DFT results

[PBEsol] PtAu2 (space group I4/mmm): in-plane ρλ product = 7.925 10⁻¹⁶ Ω m², ρ0λ along c = 11.03 10⁻¹⁶ Ω m²
[PBEsol] CaTiGa (space group P4/nmm): in-plane ρλ product = 15.00 10⁻¹⁶ Ω m², ρ0λ along c = 56.39 10⁻¹⁶ Ω m², Voigt-Reuss-Hill Poisson ratio ν_VRH = 0.308, longitudinal acoustic velocity (polycrystalline average) = 4.591 km s⁻¹, transverse wave speed cT in a polycrystalline solid = 2.419 km s⁻¹, ΘD (elastic) = 285.8 K
[PBEsol] Ti3Pd2 (space group I4/mmm): in-plane ρλ product = 8.449 10⁻¹⁶ Ω m², ρ0λ along c = 17.41 10⁻¹⁶ Ω m², Voigt-Reuss-Hill Poisson ratio ν_VRH = 0.342, longitudinal acoustic velocity (polycrystalline average) = 5.341 km s⁻¹, transverse wave speed cT in a polycrystalline solid = 2.618 km s⁻¹, ΘD (elastic) = 350.2 K
[PBEsol] AlVGe (space group P4/nmm): in-plane ρλ product = 12.88 10⁻¹⁶ Ω m², ρ0λ along c = 30.97 10⁻¹⁶ Ω m², Voigt-Reuss-Hill Poisson ratio ν_VRH = 0.321, longitudinal acoustic velocity (polycrystalline average) = 6.057 km s⁻¹, transverse wave speed cT in a polycrystalline solid = 3.113 km s⁻¹, ΘD (elastic) = 419.3 K
[PBEsol] HfNb3 (space group P4/mmm): in-plane ρλ product = 4.652 10⁻¹⁶ Ω m², ρ0λ along c = 4.179 10⁻¹⁶ Ω m²
[PBEsol] SrMg2PtZn (space group I4mm): in-plane ρλ product = 13.95 10⁻¹⁶ Ω m², ρ0λ along c = 14.22 10⁻¹⁶ Ω m², Voigt-Reuss-Hill Poisson ratio ν_VRH = 0.302, longitudinal acoustic velocity (polycrystalline average) = 3.727 km s⁻¹, transverse wave speed cT in a polycrystalline solid = 1.986 km s⁻¹, ΘD (elastic) = 234.4 K
[PBEsol] YZrCu2Ga2 (space group P-6m2): in-plane ρλ product = 16.68 10⁻¹⁶ Ω m², ρ0λ along c = 13.14 10⁻¹⁶ Ω m², Voigt-Reuss-Hill Poisson ratio ν_VRH = 0.267, longitudinal acoustic velocity (polycrystalline average) = 5.079 km s⁻¹, transverse wave speed cT in a polycrystalline solid = 2.864 km s⁻¹, ΘD (elastic) = 366.0 K
[r2SCAN] SrCa2Cu (space group P4mm), on the lattice of SrCa2Au: in-plane ρλ product = 19.68 10⁻¹⁶ Ω m², ρ0λ along c = 20.13 10⁻¹⁶ Ω m²
[r2SCAN] Ag, -1.5% biaxial strain in the (111) plane: in-plane ρλ product = 8.361 10⁻¹⁶ Ω m², ρ0λ along c = 8.600 10⁻¹⁶ Ω m², average in-plane stress (tensile positive) = -3.127 GPa
[GAM] Si3C (space group P3m1), at 5 GPa: in-plane ρλ product = 21.99 10⁻¹⁶ Ω m², ρ0λ along c = 40.41 10⁻¹⁶ Ω m²
[PBEsol] SrPtGe2Si (space group I4mm): in-plane ρλ product = 14.94 10⁻¹⁶ Ω m², ρ0λ along c = 18.64 10⁻¹⁶ Ω m², Voigt-Reuss-Hill Poisson ratio ν_VRH = 0.302, longitudinal acoustic velocity (polycrystalline average) = 4.448 km s⁻¹, transverse wave speed cT in a polycrystalline solid = 2.369 km s⁻¹, ΘD (elastic) = 292.9 K
[LDA] MoSi (space group P4/nmm): in-plane ρλ product = 16.39 10⁻¹⁶ Ω m², ρ0λ along c = 20.60 10⁻¹⁶ Ω m²
[PBEsol] CaLa3 (space group P-6m2): in-plane ρλ product = 12.51 10⁻¹⁶ Ω m², ρ0λ along c = 44.87 10⁻¹⁶ Ω m², Voigt-Reuss-Hill Poisson ratio ν_VRH = 0.283, longitudinal acoustic velocity (polycrystalline average) = 2.831 km s⁻¹, transverse wave speed cT in a polycrystalline solid = 1.557 km s⁻¹, ΘD (elastic) = 156.7 K
[r2SCAN] ScZn2Al (space group P4/mmm): in-plane ρλ product = 9.686 10⁻¹⁶ Ω m², ρ0λ along c = 7.457 10⁻¹⁶ Ω m²
[r2SCAN] ZrAuGa2 (space group P4/mmm): in-plane ρλ product = 17.02 10⁻¹⁶ Ω m², ρ0λ along c = 11.60 10⁻¹⁶ Ω m²
[PBEsol] PtAg2 (space group I4/mmm): in-plane ρλ product = 7.594 10⁻¹⁶ Ω m², ρ0λ along c = 12.79 10⁻¹⁶ Ω m²
[PBEsol] TiZrCu (space group I4mm): in-plane ρλ product = 14.22 10⁻¹⁶ Ω m², ρ0λ along c = 18.11 10⁻¹⁶ Ω m²
[r2SCAN] Hf2Sn (space group I4/mmm), on the lattice of Ti2Sn: in-plane ρλ product = 34.24 10⁻¹⁶ Ω m², ρ0λ along c = 18.39 10⁻¹⁶ Ω m²
[r2SCAN] Hf2Ag (space group I4/mmm): in-plane ρλ product = 19.47 10⁻¹⁶ Ω m², ρ0λ along c = 25.50 10⁻¹⁶ Ω m²
[PBEsol] ZrGa (space group P4/mmm), on the lattice of ZrAl: in-plane ρλ product = 8.149 10⁻¹⁶ Ω m², ρ0λ along c = 14.17 10⁻¹⁶ Ω m²
[r2SCAN] TiPd2Sb (space group P4/mmm): in-plane ρλ product = 19.93 10⁻¹⁶ Ω m², ρ0λ along c = 13.69 10⁻¹⁶ Ω m²
[PBEsol] MgCo3Al2 (space group P4/mmm): in-plane ρλ product = 12.90 10⁻¹⁶ Ω m², ρ0λ along c = 17.46 10⁻¹⁶ Ω m², Voigt-Reuss-Hill Poisson ratio ν_VRH = 0.218, longitudinal acoustic velocity (polycrystalline average) = 7.045 km s⁻¹, transverse wave speed cT in a polycrystalline solid = 4.229 km s⁻¹, ΘD (elastic) = 610.3 K
[r2SCAN] HfZrAg2 (space group P4mm): in-plane ρλ product = 12.45 10⁻¹⁶ Ω m², ρ0λ along c = 17.28 10⁻¹⁶ Ω m²
[r2SCAN] LaCuGe (space group P-6m2): in-plane ρλ product = 30.53 10⁻¹⁶ Ω m², ρ0λ along c = 40.69 10⁻¹⁶ Ω m²